amorphous In-Zn-O with In:Zn = 1:2, O atom (bonded to 1 In and 3 Zn; 2.34 Å from the defect) at an O vacancy holding one H (charge +1; as H on metal; the missing O was bonded to 5 Zn; nearest metals Zn at 1.9 Å, Zn at 2.0 Å, Zn at 2.1 Å, Zn at 2.4 Å and Zn at 2.5 Å)
functional: LAK on r2SCAN geometries
remark: such values missed their lab check; a learned potential made the glass
quadrupole coupling C_Q of ¹⁷O: 2.95 MHz

amorphous Ga-Zn-O with Ga:Zn = 2:1, O atom (bonded to 1 Ga and 2 Zn; 3.19 Å from the defect) at an O vacancy (charge 0; the missing O was bonded to 3 Ga; nearest metals Ga at 1.3 Å, Ga at 1.8 Å, Ga at 2.9 Å, Zn at 3.4 Å and Ga at 3.5 Å)
functional: r2SCAN
remark: such values missed their lab check; a learned potential made the glass; includes a lasting rearrangement of the glass
quadrupole coupling C_Q of ¹⁷O: 3.93 MHz
field-gradient asymmetry η: 0.74